formula	space group	measured	functional	cohesive energy by AFQMC [eV per atom]	share of the cohesive energy that comes from correlation [%]
chalcopyrite AlAgTe2	-	-	AFQMC on cohesion (with the RPA's size correction)	3.257	45
Rb2TeS4	C2, no. 5	-	AFQMC on cohesion (with the RPA's size correction)	2.92	52
ZnMg2P2	P3m1, no. 156	-	AFQMC on cohesion (with the RPA's size correction)	2.948	47
Al2CaO4	P21/m, no. 11	-	AFQMC on cohesion (with the RPA's size correction)	6.209	30
AgCd2AlTe4	I-42m	-	AFQMC on cohesion (with the RPA's size correction)	2.77	44
double perovskite InNaRb2F6	-	-	AFQMC on cohesion (with the RPA's size correction)	4.054	29
RbLiZn3O4	Cm	-	AFQMC on cohesion (with the RPA's size correction)	3.67	41
CaSi7P10	P1, no. 1	-	AFQMC on cohesion (with the RPA's size correction)	4.223	48
elpasolite ScNaCs2F6	Fm-3m, no. 225	-	AFQMC on cohesion (with the RPA's size correction)	4.785	27
SrH2Cl4	Fdd2, no. 43	-	AFQMC on cohesion (with the RPA's size correction)	3.22	28
SnGeSe2	Pmc21, no. 26	-	AFQMC on cohesion (with the RPA's size correction)	3.495	57
γ-Mg2SiO4	-	-	AFQMC on cohesion (with the RPA's size correction)	5.805	30
MgSiAsP	I212121, no. 24	-	AFQMC on cohesion (with the RPA's size correction)	3.65	44
Al2Sr3O6	I4/mmm, no. 139	-	AFQMC on cohesion (with the RPA's size correction)	5.78	32
Al2MgGeN4	Pmn21, no. 31	-	AFQMC on cohesion (with the RPA's size correction)	5.21	39
CsCdAs	P4/nmm	-	AFQMC on cohesion (with the RPA's size correction)	2.10	62.6
Rb3Te2S	P-62m, no. 189	-	AFQMC on cohesion (with the RPA's size correction)	2.70	41
MgTeO4	P2/c, no. 13	-	AFQMC on cohesion (with the RPA's size correction)	4.277	51
ZnAlPSe	R3m	-	AFQMC on cohesion (with the RPA's size correction)	3.59	39
CdI2-type SiS2	-	SiS2 (Ibam): cohesive energy 4.21 eV per atom (heats of formation)	AFQMC on cohesion (with the RPA's size correction)	4.27	48
MoHgO4	C2/c, no. 15	-	AFQMC on cohesion (with the RPA's size correction)	4.508	64
RbCsSe3	Cmc21, no. 36	-	AFQMC on cohesion (with the RPA's size correction)	2.861	48
CaLi2I4	C2/m, no. 12	-	AFQMC on cohesion (with the RPA's size correction)	3.163	28
GeSi2O6	C2/c, no. 15	-	AFQMC on cohesion (with the RPA's size correction)	5.942	32